Simulation summary

Calculations on the reaction Al(acac)I2* → AlI2* + acac* on Al/Ni-terminated NiAl(110) (acac: acetylacetonate) with optB88-vdW//rev-vdW-DF2 (remark: this method puts whole depositions too far uphill) yield a reaction energy (each species adsorbed separately) of 0.17 eV.
With r2SCAN+rVV10, we obtain for a surface Al atom (bonded to 3 N, and to Cl of the adsorbate; level with the adsorbate-free surface's top heavy atom) beside intact adsorbed AlMe2Cl on bare AlN(10-10) (coverage 1.08 per nm²) (remark: at best metastable, as a reacted form is lower) a shortest bond length Al-N of 1.78 Å, a longest bond length Al-N of 1.89 Å and a bond length Al-Cl (to the adsorbate) of 2.36 Å.
Calculations on the nearest metal to an H on metal at interstitial H (charge -1) in amorphous In-Ga-Zn oxide (In:Ga:Zn = 2:1:1) with HSE06 ΔSCF on r2SCAN geometries (remark: not checked against measurements; a learned potential made the glass; without the cell's charged background, about 0.2 eV higher per unit of positive charge; some sites include a lasting rearrangement of the glass; most sites probably have a lower form) yield a core-level Ga 2p binding-energy shift (relative to its element's mean in the defect-free film, mean over 7 sites where that is Ga) of -0.04 eV, a core-level Ga 2p binding-energy shift (relative to its element's mean in the defect-free film, lowest of 7 sites where that is Ga) of -0.35 eV, a core-level Ga 2p binding-energy shift (relative to its element's mean in the defect-free film, highest of 7 sites where that is Ga) of 0.26 eV, a core-level Ga 2p binding-energy shift (relative to its element's mean in the defect-free film, mean over the 3 sites where it's bonded to 3 O and 1 H) of -0.07 eV, a core-level Ga 2p binding-energy shift (relative to its element's mean in the defect-free film, mean over the 4 sites where it's bonded to 4 O and 1 H) of -0.03 eV and a core-level In 3d binding-energy shift (relative to its element's mean in the defect-free film, mean over 10 sites where that is In) of -0.20 eV.
With GGA-PBEsol, we obtain for Ni solute atom at a CSL interface of Cu(111) and Ru(0001) (one solute atom per 0.72 nm², with Ru strained -2.7% and -2.7% to fit a 13:12 surface-cell match at 16.1° rotation) (remark: the same calculation in r2SCAN missed its lab check; an idealized interface, with no sites tried inside the Ru; the conductor would break within itself first) a Rice-Wang change in the work of separation per solute atom (negative if embrittling) (solute on the Ru fracture surface) of 0.89 eV.
With r2SCAN on r2SCAN+rVV10 geometries, we obtain for a freestanding (001)-oriented monoclinic ZrO<sub>2</sub> (P21/c) thin film with a thickness of 6 cation layers (adsorbate density 1 NH<sub>3</sub>/27 Å² on each face) (remark: not checked against measurements; sensitive to the arrangement of H) a magnitude of the difference between its faces' vacuum levels of 0.00 eV.
Calculations on an O atom (neighbours Ga at 1.86 Å (which has 4 O), Ga at 1.88 Å (4 O), Zn at 1.95 Å (4 O); 2.39 Å from the defect) at an O vacancy (charge 0; the missing O was bonded to 2 In, 1 Ga and 1 Zn; nearest metals In at 1.8 Å, In at 1.9 Å, Ga at 2.2 Å, Zn at 2.5 Å and Ga at 3.6 Å) in amorphous In-Ga-Zn-O (In:Ga:Zn = 1:3:2) with HSE06 on r2SCAN geometries (remark: such values missed their lab check; a learned potential made the glass) yield a quadrupole coupling C_Q of ¹⁷O of 5.69 MHz and a field-gradient asymmetry η of 0.29.
Calculations on Cr(C<sub>4</sub>H<sub>4</sub>O<sub>6</sub>)(H<sub>2</sub>O)<sub>4</sub>⁺ (aq) (octahedral, quartet, ligand bound by 1 alcohol O and 1 carboxyl O, protonated at alcohol O and carboxyl O; ligand, in any protonation state: L-tartrate) with B3LYP-D4/C-PCM with no outer waters yield a O-H bond length of the most positive H of 0.972 Å, a zero-point energy of 510.8 kJ/mol and a coordination number of Cr of 6.
Calculations on 3C-SiC:Ga (F-43m, 1.56% of Si sites, [Ga] = 7.6×10²⁰ cm⁻³) (neutral dopants in a periodic supercell, undoped r2SCAN lattice parameters, without SOC) with TASK on r2SCAN geometries (remark: not checked against measurements) yield a Fermi level below the valence band edge of 0.095 eV and a Fermi level below the conduction band edge of 2.034 eV.
With r²SCAN, we obtain for Pca2₁ Hf<sub>0.5</sub>Zr<sub>0.5</sub>O<sub>2</sub> with 3.12% Mg on cation sites, compensated by vacancies on 1.56% of O sites ((001) epitaxial film, biaxial strain of 0%, alloy modelled by one Zr<sub>16</sub>Hf<sub>15</sub>MgO<sub>63</sub> SQS, spatially uniform switching where the spacer layers turn polar and the polar layers turn into spacers) (remark: not checked against measurements) a switching barrier of 50.2 meV per formula unit, an energy of the reversed state relative to the start, with the dopants left in place of 17.1 meV per formula unit and a spontaneous polarization (half the charge switched along c) of 48.4 μC/cm².
Calculations on the reaction Si(NH<sub>2</sub>)<sub>3</sub>(N(CH<sub>3</sub>)(SiH<sub>3</sub>)) + H<sub>2</sub>O → SiH<sub>3</sub>(NHCH<sub>3</sub>) + Si(OH)(NH<sub>2</sub>)<sub>3</sub> in aqueous solution (solutes in molecular (undissociated) form, 1 M in pure water, implicit solvation only) with r2SCAN-D4/SMD//B3LYP-D4 (remark: checked against only a few measurements) yield a Gibbs energy of reaction at 25 °C of -52.4 kJ/mol.
With ωB97M-V//r2SCAN+rVV10, we obtain for Mo(C6H6)2 adsorbed on β-Si3N4(0001) with 6.0 F and 6.0 NH per nm² (coverage 0.67 per nm², intact) (remark: not checked against measurements) an adsorption energy (negative if bound) of -0.60 eV.
Calculations on a Zn atom (bonded to 3 O; to 4 O without the defect; 2.43 Å from the defect) at an O vacancy (charge +2; the missing O was bonded to 4 Zn; nearest metals Zn at 2.4 Å, Zn at 2.5 Å, Zn at 2.5 Å, Zn at 2.6 Å and Zn at 2.8 Å) in amorphous InZnO_x (In/Zn = 1/3) with r²SCAN (remark: not checked against measurements; a learned potential made the glass; without the cell's charged background, about 0.2 eV higher per unit of positive charge; with the core hole its sign may differ) yield an initial-state Zn 1s binding-energy shift (relative to its element's mean in the defect-free film) of 0.77 eV and an initial-state Zn 1s binding-energy shift (relative to the same atom without the defect) of 0.88 eV.
Calculations on a surface Mo atom (bonded to 10 Mo, and to 3 C of the adsorbate; 0.1 Å above the adsorbate-free surface's top heavy atom) beside reacted thiophene (rearranged) on bare Mo(110) (coverage 0.89 per nm²) with r2SCAN ΔSCF on r2SCAN+rVV10 geometries (remark: its lab check passed, but had no case like this; other products may be lower) yield a core-level Mo 3d5/2 binding energy (from the Fermi level, calibrated to one measured line) of 227.79 eV, a core-level Mo 3d5/2 binding-energy shift (relative to the substrate's own line) of -0.11 eV, an initial-state part of the Mo 3d5/2 shift (relative to the substrate's own line) of -0.01 eV and a final-state (screening) part of the Mo 3d5/2 shift (relative to the substrate's own line) of -0.10 eV.
With HSE, we obtain for an O atom (bonded to 1 Si at 1.62 Å, 1 Zn at 2.18 Å and 1 In at 2.20 Å; 0.6 Å into the amorphous InGaZnO4 from the interface) in a stack of amorphous SiO2 on amorphous InGaZnO4 (remark: one small model of the interface) an intrinsic-atomic-orbital (IAO) charge of O (ground state) of -0.99 e.
With HSE06 (partly with r2SCAN force constants) + T-matrix and Boltzmann transport, we obtain for a Li atom occupying an In lattice site in indium gallium zinc oxide (space group R3m) (ordered host, 1×10²⁰ defects per cm³ in charge state -2, excluding free-carrier scattering) (remark: the same calculation in r2SCAN missed its lab check on dopants that give free carriers; the defect's scattering is probably a little low; the real, disordered material conducts heat much less well; rough, as an atom is too loosely held to be harmonic) a lattice thermal conductivity at 300 K (perpendicular to c) of 21.0 W/(m K) and a lattice thermal conductivity at 300 K (along c) of 16.6 W/(m K).
With r2SCAN+rVV10, we obtain for the etch step *RuF3 + *F → RuF4(g) (the Ru is an adatom, and takes F from the terrace) on Ru(0001) with a terrace F density of 8.9 per nm² (1.01 nm² surface cell) (remark: the open-shell product is less sure) a zero-point correction to the reaction energy (to the separated products) of -0.02 eV.
Calculations on Li4Ba3Sb4 (space group Immm) (r2SCAN structure, axes a < b < c) with r2SCAN+SOC + Boltzmann transport with a constant relaxation time (remark: the same calculation in r2SCAN missed its lab check on Hall coefficients for a constant mean free path; without dispersion, so weakly bound layers or chains may lie too far apart; its Fermi surface is small, so slight doping could change this greatly; it has a gap, or nearly one, in some functional, so may be no metal; a component's sign depends on the scattering that is assumed; so anisotropic that a polycrystal's value can lie far from the mean) yield an ordinary weak-field Hall coefficient at 295 K (negative if electron-like) (field along a) of 124 ×10⁻¹⁰ m³/C, an ordinary weak-field Hall coefficient at 295 K (negative if electron-like) (field along b) of 840 ×10⁻¹⁰ m³/C, an ordinary weak-field Hall coefficient at 295 K (negative if electron-like) (field along c) of 83.0 ×10⁻¹⁰ m³/C and an ordinary weak-field Hall coefficient at 295 K (negative if electron-like) (averaged over directions) of 349 ×10⁻¹⁰ m³/C.
With r²SCAN, we obtain for F migration by the interstitial mechanism in NiSi (space group Pnma) (on the way F takes a site of Si and pushes that atom out) (remark: not checked against measurements) a migration barrier for diffusion in three dimensions (without zero-point energy) of 0.82 eV and a migration barrier for diffusion in three dimensions (with zero-point energy) of 0.79 eV.
Calculations on the reaction Hf(NMe2)4 → Hf(NMe2)3* + NMe2* (Hf(NMe2)4 = tetrakis(dimethylamido)hafnium) at a full inhibitor layer of 3-hexyne (bound by hexyne → C6H9* + ½ H2; 3.4 per nm²) on bare W(110) surface (supercell area 1.48 nm², p<sub>gas</sub> = 10 Pa) with transition-state theory on rev-vdW-DF2//r2SCAN+rVV10 (remark: not checked against measurements; from a constrained structure, not a true saddle; the final products' energy is unknown; with estimated vibrations) yield a log10 of the net rate per site in s⁻¹, ignoring competing reactions (150 °C) of -44.6, a log10 of the net rate per site in s⁻¹, ignoring competing reactions (250 °C) of -37.4 and a log10 of the net rate per site in s⁻¹, ignoring competing reactions (350 °C) of -32.5.
With HSE06-D3(BJ)//r2SCAN+rVV10, we obtain for the reaction O-H* + MoCl5 → O-MoCl4* + HCl at a full inhibitor layer of acetic acid (bound by AcOH + OH* → C2H3O2* + H2O; 0.7 per nm²) on methylated amorphous SiO2 (a model of SiOCH), with 2.8 Si-CH3 and 1.4 OH per nm² (1.45 nm² cell) (remark: not checked against measurements; one patch of a glass that a learned potential made; the slab may have a lower form) a transition-state energy (relative to the separated reactants) of 1.62 eV, an activation barrier (from the adsorbed state) of 2.28 eV, a shift of the transition-state energy by the inhibitor (inhibited less uninhibited surface, each at its best site) of 1.84 eV, a reaction energy (from the separated reactants to the adsorbed products) of -0.41 eV and a reaction energy (from the separated reactants to the separated products) of -0.07 eV.
Calculations on O-vacancy defect in a-In-Ga-Zn-O of metal composition In:Ga:Zn = 4:2:3 (atomic) (mean over sites, Fermi level at the conduction band minimum, against ½O<sub>2</sub>) with HSE06 (relaxed in HSE06) (remark: a learned potential made the glass; not checked against measurements; some of its traps are shallow in r2SCAN, and may ionise in a larger cell) yield a formation energy (charge 0) of 3.43 eV.
Calculations on an extra Zn atom in low-density amorphous SiO<sub>2</sub> (q = 0 e, averaged over the simulation cells) with r²SCAN (remark: the glass is a bond-switching model) yield a Bader charge of Zn (at the transition state of migration) of 0.09 e, a net spin moment (at the transition state of migration) of 0 μB, a distance from Zn to its nearest atom (at the transition state of migration) of 2.88 Å and a strain energy of the glass (at the transition state of migration) of 0.04 eV.
Calculations on the dissociation of gas-phase ScCl<sub>2</sub>I⁺ into ScClI⁺ and Cl with ωB97M-V//ωB97X-D3(BJ) (remark: not checked against measurements) yield a dissociation energy at 0 K of 2.53 eV.
Calculations on Si(OEt)4 adsorbed on bare Cu(111) (coverage 0.67 per nm², intact) with rev-vdW-DF2 (remark: the same calculation in r2SCAN+rVV10 missed its lab check) yield an adsorption energy (negative if bound) of -0.97 eV.
Calculations on one Mn atom on free-standing monolayer graphene with a single C vacancy at 6% biaxial stretching with HSE06+rVV10 on r2SCAN+rVV10 geometries (remark: not checked against measurements; leaving the opening costs more) yield a barrier to pass through the sheet from where it lands of 0.81 eV.
Calculations on a single W adatom on monolayer WSe<sub>2</sub> with transition-state theory on r2SCAN+rVV10 (remark: this method missed its lab check on barriers; the adatom is metastable, as it's lower once it enters or rearranges the surface) yield a rate per path of hopping in the easiest direction (25 °C) of 4.8e+08 s⁻¹, a rate per path of hopping in the easiest direction (100 °C) of 3e+09 s⁻¹, a rate per path of hopping in the easiest direction (250 °C) of 2.5e+10 s⁻¹ and a rate per path of hopping in the easiest direction (400 °C) of 7.9e+10 s⁻¹.
With PBE0-D3(BJ)//ωB97X-D3(BJ), we obtain for the gas-phase dissociative ionization e⁻ + Mo(NtBu)H2 → MoH2 + NtBu⁺ (rearranged) + 2 e⁻ (remark: not checked against measurements) a thermochemical threshold energy at 0 K of 10.19 eV.
Calculations on a freestanding 0.69-nm-thick (110)-oriented thin film of platinum (space group Fm-3m) (5 ML thick) with r2SCAN on rescaled PBEsol geometries (remark: not checked against measurements) yield an excess energy over the bulk crystal (0 K) of 0.558 eV/atom and an excess energy per nominal surface area (0 K) of 2.03 J/m².
Calculations on interstitial H in non-crystalline Ga-Zn oxide of metal ratio Ga:Zn = 1:1 (162-atom model no. 1, E<sub>F</sub> = E<sub>CBM</sub>, chemical potential from ½H<sub>2</sub>) with HSE (remark: a learned potential made the glass; not checked against measurements) yield a formation energy at the most stable site (charge +1) of -0.43 eV and a formation energy at the most stable site (charge -1, counting only the hydride at -1) of -0.19 eV.
With RPBE//r2SCAN+rVV10, we obtain for the etch step *AsH + HF(g) → F (on 1 Ga) + *AsH-H (HF splitting its H-F bond) on GaAs(110), with one OH on each top Ga and one H on each top As (1.35 nm² cell) (remark: not checked against measurements; a higher saddle may lie on the way; the surface is metastable, as it has a lower form) an activation barrier (from the adsorbed state) of 1.86 eV, a transition-state energy (relative to the separated reactants) of 1.35 eV and a reverse barrier of 0.67 eV.
Calculations on CaF2-type Ga<sub>2</sub>Pt with r2SCAN+SOC (remark: not checked against measurements; the phonons aren't converged) yield an electron-phonon coupling constant λ of 0.681, a transport electron-phonon coupling constant λ_tr of 0.656 and a logarithmic average phonon energy ω_log of 9.00 meV.
With r2SCAN+SOC, we obtain for half-Heusler BiMgNi (remark: not checked against measurements) a ballistic conductance per area (across the (001) plane) of 0.562 ×10¹⁵ S/m², a ballistic conductance per area (across the (110) plane) of 0.583 ×10¹⁵ S/m², a ballistic conductance per area (across the (111) plane) of 0.617 ×10¹⁵ S/m² and a ballistic conductance per area (mean over all planes) of 0.590 ×10¹⁵ S/m².